Simulation summary

| Formula | Space group | Case | Method | Remark | Result |
|---|---|---|---|---|---|
| Mg2Cd3HgS6 | No. 8 | Bi incorporated on the S sublattice (Bi_S) (next to 3 Cd and 1 Mg), 1 in 18 | r2SCAN | - | net spin magnetic moment per cell 1 μ_B; max. atomic spin moment ms 0.301 μ_B |
| FePt4PdP | No. 123 | neutral O at an interstitial site (O_i), 28-atom cell | PBEsol | not the ground state | DOS near EF (about ±0.4 eV) 0.657 states/eV per atom; electron spin polarization in an energy window around EF -40.14 %; net spin magnetic moment per cell 17.06 μ_B; max. atomic spin moment ms 3.322 μ_B |
| V10Mo | No. 12 | (001) facet, 16.8 Å film | HSE06 | - | DOS near EF (about ±0.2 eV) 1.016 states/eV per atom |
| Hf5S3Se5Te2 | P3m1 | P substituting for Se (site 2 of 5), 1 in 15 | HSE03 | - | DOS near EF (about ±0.4 eV) 0.090 states/eV per atom |